wurtzite GaN [P63mc], F on N's site next to a vacancy of Ga, charge 0, spin 1/2, about C1 symmetry, nucleus: Ga with 4 N at 1.92 to 1.95 Å, 1.92 Å from the atom with the most spin | hybrid DFT (HSE06) | C_Q(⁶⁹Ga): -10.5 MHz | electric field gradient asymmetry parameter: 0.76 | net unpaired spin inside the atomic Voronoi polyhedron: -0.004 electrons | s-projected spin magnetization within the atom's PAW sphere: -0.006 electrons | p contribution to the site's PAW-sphere spin magnetisation: -0.011 electrons | atomic d spin population ρ_d (PAW sphere): 0.010 electrons